DFT results

## Cu1 Ga2 Rh4 Sc1 (#123)
r2SCAN meta-GGA results
real part of the dielectric constant at a wavelength of 633 nm: 7.3
imaginary part of the relative permittivity at 633 nm: 20

## Zr2CoAl3 (R-3m)
r2SCAN meta-GGA results
real part of the dielectric constant at a wavelength of 633 nm: 0.92
imaginary part of the relative permittivity at 633 nm: 19

## VMo4Rh5 (Pmmm)
r2SCAN meta-GGA results
real part of the dielectric constant at a wavelength of 633 nm: -4.7
imaginary part of the relative permittivity at 633 nm: 43

## Ca3Zn4Ga4 (Immm)
r2SCAN meta-GGA results
real part of the dielectric constant at a wavelength of 633 nm: -7.8
imaginary part of the relative permittivity at 633 nm: 17

## Bi12 Pd4 Sr1 (#204)
r²SCAN+rVV10 results
real part of the dielectric constant at a wavelength of 633 nm: -10
imaginary part of the relative permittivity at 633 nm: 22

## Mg1 Sc1 Zn3 (#63)
r2SCAN meta-GGA results
real part of the dielectric constant at a wavelength of 633 nm: -11
imaginary part of the relative permittivity at 633 nm: 18

## Mo1 Nb1 Zn4 (#216)
r2SCAN meta-GGA results
real part of the dielectric constant at a wavelength of 633 nm: 9.5
imaginary part of the relative permittivity at 633 nm: 26

## Al2 Ga2 Sr1 (#139)
r2SCAN meta-GGA results
real part of the dielectric constant at a wavelength of 633 nm: 16
imaginary part of the relative permittivity at 633 nm: 26

## Ru6PdP4 (P-6m2)
r2SCAN meta-GGA results
real part of the dielectric constant at a wavelength of 633 nm: 4.0
imaginary part of the relative permittivity at 633 nm: 24

## YInAl2 (P4/mmm)
r2SCAN meta-GGA results
real part of the dielectric constant at a wavelength of 633 nm: 3.2
imaginary part of the relative permittivity at 633 nm: 42

## YbCo2 (Fd-3m)
r2SCAN meta-GGA results
real part of the dielectric constant at a wavelength of 633 nm: -11
imaginary part of the relative permittivity at 633 nm: 27

## Ag1 Zn7 (#225)
r2SCAN meta-GGA results
real part of the dielectric constant at a wavelength of 633 nm: -36
imaginary part of the relative permittivity at 633 nm: 12

## In1 Sn1 (#123)
r2SCAN meta-GGA results
real part of the dielectric constant at a wavelength of 633 nm: -42
imaginary part of the relative permittivity at 633 nm: 24

## Al3 Ca4 Ge1 (#25)
r2SCAN meta-GGA results
real part of the dielectric constant at a wavelength of 633 nm: -3.3
imaginary part of the relative permittivity at 633 nm: 18

## C1 Ga2 N1 Nb4 (#164)
r2SCAN meta-GGA results
real part of the dielectric constant at a wavelength of 633 nm: 4.1
imaginary part of the relative permittivity at 633 nm: 22

## Rh9 V2 W1 (#166)
r2SCAN meta-GGA results
real part of the dielectric constant at a wavelength of 633 nm: 3.1
imaginary part of the relative permittivity at 633 nm: 64